Simulation summary

Task: estimate the rev-vdW-DF2 result for the Si-terminated C49-TiSi$_{2}$(021) surface with one Si atom 0.3 Å below it replaced by Sn (a < c < b setting) (remark: this method missed its lab check on pure metals; the real surface would probably be partly covered by its own adatoms).
Answer: formation energy of substitutional Sn on the Si site (relative to bulk solid α-Sn and Si) -0.48 eV and seg. energy (ref. like site at depth 5.1 Å, negative favors this site) -1.74 eV

Task: estimate the rev-vdW-DF2 result for Pd-substituted NbSi$_{2}$(10-12) (Si-terminated, one Si → Pd, site depth 0.4 Å) (remark: this method missed its lab check on pure metals).
Answer: Pd-for-Si substitution energy vs. solid palladium and silicon 0.63 eV and seg. energy (ref. like site at depth 4.1 Å, negative favors this site) -0.76 eV

Q: What does BEEF-vdW on rescaled rev-vdW-DF2 geometries give for substitutional Ir at the Ta site 4.0 Å below the Al-terminated Al$_{3}$Ta(110) surface (remark: the same calculation in rev-vdW-DF2 missed its lab check on pure metals)?
A: The Ir-for-Ta substitution energy vs. solid iridium and tantalum is -0.15 eV.

Q: What does rev-vdW-DF2 give for Si-terminated hexagonal MoSi$_{2}$(10-11) with one Mo atom 1.2 Å below the surface replaced by Sb (Sb does not stay on-site when relaxed) (remark: this method missed its lab check on pure metals; metastable, as the impurity lies lower away from the site)?
A: The ΔE for host + SbH$_{3}$(g) → host with Sb in place of one Mo + 3/2 H$_{2}$(g) + Mo(s) is 0.05 eV and the seg. energy (ref. like site at depth 4.6 Å, negative favors this site) is -4.21 eV.

Task: estimate the PBEsol on r2SCAN geometries result for In at an W site in a-WSi$_{2}$ (averaged over sites) (remark: not checked against measurements; a learned potential made the glass).
Answer: ΔE$_{sub}$, reference: bulk In, bulk W 2.39 eV

Task: estimate the RPBE on r2SCAN geometries result for Re at an W site in a-Ru$_{46}$W$_{28}$N$_{26}$ (averaged over sites) (remark: not checked against measurements; a learned potential made the glass; only 2 sites gave a value).
Answer: ΔE$_{sub}$, reference: bulk Re, bulk W 0.65 eV

Q: What does rev-vdW-DF2 give for Rh substituting for one Ti atom at a depth of 1.1 Å in Si/Ti-terminated Ti$_{5}$Si$_{3}$(0001) (remark: this method missed its lab check on pure metals)?
A: The Rh-for-Ti substitution energy vs. solid rhodium and titanium is -0.28 eV and the seg. energy (ref. like site at depth 3.8 Å, negative favors this site) is -0.08 eV.

Task: estimate the RPBE on rescaled rev-vdW-DF2 geometries result for In in place of one Si atom 5.0 Å below the Ni/Si-terminated NiSi(010) surface (axes b < a < c) (remark: the same calculation in rev-vdW-DF2 missed its lab check on pure metals).
Answer: ΔE for host + InH$_{3}$(g) → host with In in place of one Si + 3/2 H$_{2}$(g) + Si(s) -0.24 eV

Q: What does PBEsol on r2SCAN geometries give for Mg at an W site in a-W$_{50}$Si$_{20}$N$_{30}$ (averaged over sites) (remark: not checked against measurements; a learned potential made the glass)?
A: The ΔE$_{sub}$, reference: bulk Mg, bulk W is 0.20 eV.

Task: estimate the rev-vdW-DF2 result for H substituting for one Ru atom at a depth of 4.2 Å in Al/Ru-terminated RuAl(110) (H displaced to one side of the vacant site, energy includes forming the vacancy) (remark: this method missed its lab check on pure metals).
Answer: substitutional energy of H in place of Ru (H from ½ H$_{2}$ gas, Ru to bulk Ru) 1.54 eV

Task: estimate the RPBE on rescaled rev-vdW-DF2 geometries result for Nb in place of one Rh atom 4.0 Å below the Rh(110) surface (remark: the same calculation in rev-vdW-DF2 missed its lab check on pure metals).
Answer: Nb-for-Rh substitution energy vs. solid niobium and rhodium -1.99 eV and seg. energy (ref. like site at depth 5.2 Å, negative favors this site) -0.11 eV

Q: What does BEEF-vdW on rescaled rev-vdW-DF2 geometries give for Pt in place of one Ni atom 3.4 Å below the ferromagnetic Ni(100) surface (remark: the same calculation in rev-vdW-DF2 missed its lab check on pure metals)?
A: The E$_{sub}$ (Pt from Pt(s), Ni to FM Ni(s)) is -0.14 eV and the seg. energy (ref. like site at depth 5.2 Å, negative favors this site) is -0.01 eV.

Q: What does rev-vdW-DF2 give for substitutional Rh at the Ta site 0.8 Å below the Si-terminated TaSi$_{2}$(10-12) surface (remark: this method missed its lab check on pure metals)?
A: The Rh-for-Ta substitution energy vs. solid rhodium and tantalum is -0.32 eV and the seg. energy (ref. like site at depth 4.2 Å, negative favors this site) is -1.23 eV.

Task: estimate the BEEF-vdW on rescaled rev-vdW-DF2 geometries result for Mo in place of one Ni atom 4.3 Å below the Al-terminated NiAl(100) surface (remark: the same calculation in rev-vdW-DF2 missed its lab check on pure metals; the clean slab may be magnetic).
Answer: E$_{sub}$ (Mo from Mo(s), Ni to FM Ni(s)) 1.83 eV

Q: What does RPBE on r2SCAN geometries give for Hf on Mo's site in amorphous MoN (mean over sites) (remark: not checked against measurements; a learned potential made the glass)?
A: The ΔE$_{sub}$, reference: bulk Hf, bulk Mo is -1.76 eV.

Q: What does PBEsol on r2SCAN geometries give for Zn at an Pd site in a-Pd$_{80}$Si$_{20}$ (averaged over sites) (remark: not checked against measurements; a learned potential made the glass)?
A: The ΔE$_{sub}$, reference: bulk Zn, bulk Pd is -0.14 eV.